We ran PET-OMAD-S (machine-learned potential) on MgZrPtAg (F-43m) and found that its E$_{form}$ is -0.58 eV atom⁻¹.
We ran PET-OMat-S (machine-learned potential) on Pd$_2$PtAu (#123) and found that its E$_{form}$ is -0.06 eV atom⁻¹.
We ran rVV10 on Ge$_3$S$_3$Se$_2$Te (#156) and found that its E$_{form}$ is -0.15 eV atom⁻¹.
When ScRhIr2 (P4/mmm) is calculated with r2SCAN meta-GGA, the E$_{form}$ is -0.67 eV atom⁻¹.
We ran r²SCAN+rVV10 on SrLaPt$_2$Sb$_2$ (#164) and found that its E$_{form}$ is -1.21 eV atom⁻¹.
We ran vdW-DF2 on TaTiGe (#139) (remark: doubtful: it includes the strain energy of another functional's geometry) and found that its E$_{form}$ is -0.16 eV atom⁻¹.
When CaCu$_4$As$_2$ (#166) is calculated with optB88-vdW (remark: doubtful: it includes the strain energy of another functional's geometry), the E$_{form}$ is -0.35 eV atom⁻¹.
We ran rSCAN on Mg2SiGeO6 (C2/m) and found that its E$_{form}$ is -2.57 eV atom⁻¹.
We ran SevenNet-0 (machine-learned potential) on Hf$_2$TiRu$_3$Fe$_3$Ge$_3$ (#44) and found that its E$_{form}$ is -0.51 eV atom⁻¹.
We ran r²SCAN+SOC on Sn$_3$Mg$_3$S$_5$Te (#156) and found that its E$_{form}$ is -0.89 eV atom⁻¹.
When V$_2$Te (#129) is calculated with RPA@r²SCAN, the E$_{form}$ is -0.20 eV atom⁻¹.
When VNb (Cmmm) is calculated with HSE06 hybrid DFT (remark: doubtful: it includes the strain energy of another functional's geometry), the E$_{form}$ is 0.09 eV atom⁻¹.
We ran GGA-PBEsol on CaPdO$_3$ (#63) and found that its E$_{form}$ is -1.62 eV atom⁻¹.
We ran MACE-MPA-0 (machine-learned potential) on ZrZnAg (P4/nmm) and found that its E$_{form}$ is -0.13 eV atom⁻¹.
We ran MS-B86bl on ZnSc$_2$In (#47) and found that its E$_{form}$ is -0.46 eV atom⁻¹.
When InSn$_3$ (#139) is calculated with rev-vdW-DF2, the E$_{form}$ is -0.01 eV atom⁻¹.
We ran r2SCAN meta-GGA on ScZrCuZn (#99) and found that its E$_{form}$ is -0.27 eV atom⁻¹.
When Ba$_2$Au$_3$Ga (#25) is calculated with optB86b-vdW (remark: doubtful: it includes the strain energy of another functional's geometry), the E$_{form}$ is -0.71 eV atom⁻¹.
When Au3GeBi2 (I4/mmm) is calculated with optB88-vdW, the E$_{form}$ is 0.08 eV atom⁻¹.
When Nb$_2$MoPd (#123) is calculated with HSE06 hybrid DFT, the E$_{form}$ is -0.21 eV atom⁻¹.
We ran PET-OMAD-S (machine-learned potential) on BeGeN2 (I-42d) and found that its E$_{form}$ is -0.77 eV atom⁻¹.
When ReMo$_3$Se$_8$ (#187) is calculated with MS2 (remark: doubtful: it includes the strain energy of another functional's geometry), the E$_{form}$ is -0.53 eV atom⁻¹.
We ran PET-OMAD-S (machine-learned potential) on YAgSe$_2$ (#12) and found that its E$_{form}$ is -1.21 eV atom⁻¹.
We ran GGA-PBEsol on HfZr5C3N3 (P3m1) and found that its E$_{form}$ is -1.32 eV atom⁻¹.
When Fe$_2$CoNiPd$_4$P$_4$ (#121) is calculated with optB88-vdW, the E$_{form}$ is -0.54 eV atom⁻¹.
We ran HSE06+D3(BJ) on CuH$_4$WNS$_4$ (#82) and found that its E$_{form}$ is -0.50 eV atom⁻¹.
We ran r2SCAN meta-GGA on TaNbMn (Imma) and found that its E$_{form}$ is 0.06 eV atom⁻¹.
When Mg3Zn2O5 (C2/m) is calculated with GGA-PBEsol, the E$_{form}$ is -2.21 eV atom⁻¹.
We ran DFT-LDA on LiCaAs (#187) and found that its E$_{form}$ is -0.96 eV atom⁻¹.
We ran MACE-MPA-0 (machine-learned potential) on Cu2CdGeTe4 (I-42m) and found that its E$_{form}$ is -0.21 eV atom⁻¹.
When InGaS$_3$ (#36) is calculated with PBEsol+D3(BJ), the E$_{form}$ is -0.75 eV atom⁻¹.
We ran HSE06 hybrid DFT on Zn8AgAu (P2/m) and found that its E$_{form}$ is -0.03 eV atom⁻¹.